Computed values

r2SCAN meta-GGA predicts that TlRuO₄ (I4₁/a, no. 88) has a formation energy per atom of -0.9 eV atom⁻¹.
r2SCAN+rVV10 predicts that Bi2SiS5 (P-1) has a formation energy per atom of -0.5 eV atom⁻¹.
r2SCAN meta-GGA gives B20 CoSi a formation energy per atom of -0.5 eV atom⁻¹. Experiment gives it a formation enthalpy of -100 kJ/mol (298 K).
r2SCAN meta-GGA predicts that CuIrO₂ (C2/m, no. 12) has a formation energy per atom of -0.7 eV atom⁻¹.
r2SCAN+rVV10 predicts that Ti₃NbAs₅ (P-62m, no. 189) has a formation energy per atom of -0.7 eV atom⁻¹.
r2SCAN+rVV10 gives NiPtS₂ (Pmmm, no. 47) a formation energy per atom of -0.5 eV atom⁻¹.
optB86b-vdW gives Li₂Hg₂Te₃ (R-3m, no. 166) a formation energy per atom of -0.4 eV atom⁻¹.
r2SCAN+rVV10 gives AuO (P2₁/c, no. 14) (NSP calculation) a formation energy per atom of -0.1 eV atom⁻¹.
r2SCAN meta-GGA predicts that MgNb2Si (Pmc21) has a formation energy per atom of -0.4 eV atom⁻¹.
r2SCAN+U gives Li4Ni3Pd3Nb2O16 (P1) a formation energy per atom of -1.7 eV atom⁻¹.
r2SCAN+rVV10 predicts that TaNb2Se5 (P21/m) has a formation energy per atom of -1.0 eV atom⁻¹.
r2SCAN meta-GGA predicts that Ca₂Cu₅N₃ (Pmm2, no. 25) has a formation energy per atom of -0.4 eV atom⁻¹.
r2SCAN meta-GGA gives Mg₅O₃ (R3m, no. 160) a formation energy per atom of -2.2 eV atom⁻¹.
r2SCAN+rVV10 gives Os₂TiGe (Fm-3m, no. 225) a formation energy per atom of -0.4 eV atom⁻¹.
r2SCAN+U predicts that MnIr₂O₅ (P6₃/mmc, no. 194) has a formation energy per atom of -1.1 eV atom⁻¹.
r2SCAN+rVV10 gives IrTaNbO7 (P21/c) a formation energy per atom of -2.4 eV atom⁻¹.
r2SCAN+U predicts that Cu₂Mn(PO₄)₂ (P-1, no. 2) has a formation energy per atom of -1.9 eV atom⁻¹.
r2SCAN meta-GGA gives TiRu2 (P21/m) a formation energy per atom of -0.5 eV atom⁻¹.
r2SCAN meta-GGA predicts that Ti₂RuSi (F-43m, no. 216) has a formation energy per atom of -0.6 eV atom⁻¹.
r2SCAN meta-GGA gives MgRu (P4/mmm, no. 123) a formation energy per atom of 0.2 eV atom⁻¹.
r2SCAN meta-GGA predicts that W₂N₃ (P6₃/mcm, no. 193) (NSP calculation) has a formation energy per atom of -0.6 eV atom⁻¹.
r2SCAN+U predicts that VTcO₄ (I4₁md, no. 109) has a formation energy per atom of -2.1 eV atom⁻¹.
r2SCAN meta-GGA gives Ba₃InGaP₄ (P2₁2₁2₁, no. 19) (NSP calculation) a formation energy per atom of -1.0 eV atom⁻¹.
r2SCAN meta-GGA predicts that Pd₃H₂ (P-3m1, no. 164) has a formation energy per atom of -0.1 eV atom⁻¹.
r2SCAN meta-GGA predicts that ZrMn₃Si₈B₄₈ (Pm, no. 6) has a formation energy per atom of -0.1 eV atom⁻¹.
r2SCAN meta-GGA predicts that Nb2Cr2Mn2Ga3C3 (C2/c) has a formation energy per atom of -0.3 eV atom⁻¹.
r2SCANh predicts that LaAlO₃ (P-1, no. 2) has a formation energy per atom of -3.4 eV atom⁻¹. When La2Al2O6 (R-3c) is measured, the formation enthalpy is -3588 kJ/mol (298 K).
r2SCAN meta-GGA gives LiSr2BrO6 (Fm-3m) a formation energy per atom of -1.6 eV atom⁻¹.
r2SCAN meta-GGA predicts that LaRhWO6 (P21/c) (no spin) has a formation energy per atom of -2.4 eV atom⁻¹.
r2SCAN meta-GGA predicts that Ta₃Mo₁₂Co (Pm-3m, no. 221) has a formation energy per atom of 0.0 eV atom⁻¹.
r2SCAN meta-GGA gives Li₁₂AgTi₅Si₆O₂₉ (Cm, no. 8) a formation energy per atom of -2.8 eV atom⁻¹.
r2SCAN+rVV10 gives NbCuSiSb (Pmmn, no. 59) a formation energy per atom of -0.2 eV atom⁻¹.